First-principles data

With r²SCAN with semicore states, we obtain for a Ga atom (bonded to 5 O at 1.87 to 2.07 Å) in amorphous Ga-Zn-O with Ga:Zn = 5:1 (defect-free, quenched sample 4) (remark: such values missed their lab check; a learned potential made the glass) a C_Q(⁷¹Ga) of -22.3 MHz.
Calculations on a Ga atom (bonded to 4 O; 3.35 Å from the defect) at an O vacancy holding one H (charge -1; as H on metal; the missing O was bonded to 1 In and 2 Ga; nearest metals Ga at 1.4 Å, Ga at 1.6 Å, In at 2.4 Å, Ga at 2.8 Å and Ga at 3.4 Å) in amorphous In-Ga oxide (In:Ga = 1:5) with HSE06 on r²SCAN geometries (remark: such values missed their lab check; a learned potential made the glass; metals trap two of the electrons, and in HSE06 such forms are almost never as stable as charge +1) yield a C_Q(⁷¹Ga) of -15.1 MHz.
Calculations on a Ga atom (bonded to 4 O at 1.83 to 1.88 Å) (the lower in coupling of 2 such) in amorphous Ga2O3 (a-Ga2O3) (defect-free, quenched sample 5) with LAK on r²SCAN geometries (remark: such values missed their lab check; a learned potential made the glass) yield a C_Q(⁷¹Ga) of 10.3 MHz.
Calculations on a Ga atom (bonded to 4 O; to 5 O without the defect; 2.16 Å from the defect) at an O vacancy (charge 0; the missing O was bonded to 3 Ga; nearest metals Ga at 1.4 Å, Ga at 2.2 Å, Ga at 2.8 Å, Zn at 3.3 Å and Ga at 3.3 Å) in amorphous Ga-Zn-O with Ga:Zn = 2:1 with LAK on r²SCAN geometries (remark: such values missed their lab check; a learned potential made the glass) yield a C_Q(⁷¹Ga) of 9.2 MHz.
Calculations on a Ga atom (bonded to 5 O at 1.85 to 2.05 Å) in amorphous multicomponent oxide with In, Ga and Zn cations in a mole ratio of 2:3:1 (defect-free, quenched sample 3) with LAK on r²SCAN geometries (remark: such values missed their lab check; a learned potential made the glass) yield a C_Q(⁷¹Ga) of 7.3 MHz.
Calculations on a Ga atom (bonded to 4 O; 2.59 Å from the defect) at interstitial H (charge -1; as a hydroxyl; nearest metals In at 2.5 Å, In at 2.5 Å, Ga at 2.5 Å, Ga at 2.6 Å and In at 2.6 Å) in amorphous In-Ga-O with In:Ga = 1:2 with LAK on r²SCAN geometries (remark: such values missed their lab check; a learned potential made the glass; metals trap two of the electrons, and in HSE06 such forms are almost never as stable as charge +1; the sign means little, as η is near 1) yield a C_Q(⁷¹Ga) of -28.0 MHz.